Calculated properties

Within r2SCAN, orthorhombic La2PdCu (space group Amm2, #38) is found to have a nearest neighbours (Pd–Cu) of 2.85 Å, a nearest neighbours (La–Pd) of 3.05 Å and a nearest neighbours (La–Cu) of 3.06 Å.

Within r2SCAN, orthorhombic MoPt2GeSi2 (space group Pmc2_1, #26) is found to have a nearest neighbours (Pt–Si) of 2.37 Å, a nearest neighbours (Pt–Ge) of 2.52 Å and a nearest neighbours (Mo–Si) of 2.53 Å.

Within r2SCAN, BaCu2Ga2Al (space group Cmcm) is found to have a nearest neighbours (Cu–Ga) of 2.50 Å, a nearest neighbours (Cu–Al) of 2.57 Å and a nearest neighbours (Ba–Ga) of 3.39 Å.

monoclinic Ag5Sn (space group C2, #5) was studied in r2SCAN, where its nearest neighbours (Ag–Ag) equals 2.93 Å and its nearest neighbours (Ag–Sn) equals 2.95 Å.

Within r²SCAN+rVV10, BaLaAgS3 (space group Cmcm) is found to have a nearest neighbours (Ag–S) of 2.52 Å, a nearest neighbours (La–S) of 2.89 Å and a nearest neighbours (Ba–S) of 3.12 Å.

Within r²SCAN+rVV10, rhombohedral PaSnCl6 (space group R-3, #148) is found to have a nearest neighbours (Pa–Cl) of 2.65 Å and a nearest neighbours (Sn–Cl) of 2.82 Å.

Within r2SCAN, NbAuAl2 (space group P4/mmm) is found to have a nearest neighbours (Au–Al) of 2.80 Å and a nearest neighbours (Nb–Al) of 2.80 Å.

Within r2SCAN, tetragonal Ca2MgCu4Si3 (space group P-4m2, #115) is found to have a nearest neighbours (Cu–Si) of 2.32 Å, a nearest neighbours (Mg–Cu) of 2.50 Å and a nearest neighbours (Ca–Si) of 3.10 Å.

monoclinic CoTi(SO4)3 (space group Cc, #9) was studied in r²SCAN+U, where its nearest neighbours (S–O) equals 1.44 Å, its nearest neighbours (Ti–O) equals 1.93 Å and its nearest neighbours (Co–O) equals 2.06 Å.

triclinic C12H6Cl2N4O5 (space group P-1, #2) was studied in r²SCAN+rVV10, where its nearest neighbours (C–H) equals 1.08 Å, its nearest neighbours (O–N) equals 1.22 Å, its nearest neighbours (N–N) equals 1.28 Å, its nearest neighbours (C–C) equals 1.38 Å and its nearest neighbours (C–Cl) equals 1.72 Å.

Within r2SCAN, orthorhombic TiTa2NbB4 (space group Pmm2, #25) is found to have a nearest neighbours (B–B) of 1.86 Å, a nearest neighbours (Ti–B) of 2.38 Å, a nearest neighbours (Nb–B) of 2.39 Å and a nearest neighbours (Ta–B) of 2.39 Å.

AuIn6Sn2 (space group P-62m) was studied in r2SCAN, where its nearest neighbours (Au–In) equals 2.91 Å and its nearest neighbours (In–Sn) equals 3.02 Å.

Within r²SCAN+rVV10, CaHfBi2 (space group R-3m) is found to have a nearest neighbours (Hf–Bi) of 2.99 Å and a nearest neighbours (Ca–Bi) of 3.19 Å.

triclinic Li4Mo5O17 (space group P-1, #2) was studied in r2SCAN, where its nearest neighbours (Mo–O) equals 1.70 Å and its nearest neighbours (Li–O) equals 1.95 Å.

rhombohedral Mn3Fe(PO4)6 (space group R3, #146) was studied in r²SCAN+U, where its nearest neighbours (P–O) equals 1.52 Å, its nearest neighbours (Mn–O) equals 1.86 Å and its nearest neighbours (Fe–O) equals 1.92 Å.

Rb3Mg2Cl7 (space group I4/mmm) was studied in r²SCAN+rVV10, where its nearest neighbours (Mg–Cl) equals 2.47 Å and its nearest neighbours (Rb–Cl) equals 3.24 Å.

tetragonal BaPd2Ga2 (space group I4/mmm, #139) was studied in r2SCAN, where its nearest neighbours (Pd–Ga) equals 2.51 Å and its nearest neighbours (Ba–Ga) equals 3.54 Å.

monoclinic CaCu3Ga2Ru2O12 (space group C2/m, #12) was studied in r2SCAN, where its nearest neighbours (Cu–O) equals 1.91 Å, its nearest neighbours (Ga–O) equals 1.95 Å, its nearest neighbours (Ru–O) equals 1.95 Å and its nearest neighbours (Ca–O) equals 2.59 Å.

orthorhombic YZrCo2Zn (space group Imm2, #44) was studied in r2SCAN, where its nearest neighbours (Co–Co) equals 2.25 Å, its nearest neighbours (Co–Zn) equals 2.57 Å, its nearest neighbours (Zr–Co) equals 2.69 Å and its nearest neighbours (Y–Co) equals 2.72 Å.

Within r2SCAN, monoclinic Ti5S2 (space group C2/c, #15) is found to have a nearest neighbours (Ti–S) of 2.37 Å.

Within r²SCAN+U, triclinic BiFe2SnO6 (space group P1, #1) is found to have a nearest neighbours (Fe–O) of 1.95 Å, a nearest neighbours (Sn–O) of 2.06 Å and a nearest neighbours (Bi–O) of 2.30 Å.

monoclinic ZnBeS2 (space group Cm, #8) was studied in r2SCAN, where its nearest neighbours (Be–S) equals 2.09 Å and its nearest neighbours (Zn–S) equals 2.29 Å.

trigonal Cs3Cu2CdCl9 (space group P-3m1, #164) was studied in r²SCAN+rVV10, where its nearest neighbours (Cu–Cl) equals 2.45 Å, its nearest neighbours (Cd–Cl) equals 2.61 Å and its nearest neighbours (Cs–Cl) equals 3.51 Å.

Within r2SCAN, triclinic Y13Mg2 (space group P-1, #2) is found to have a nearest neighbours (Y–Mg) of 3.23 Å and a nearest neighbours (Y–Y) of 3.39 Å.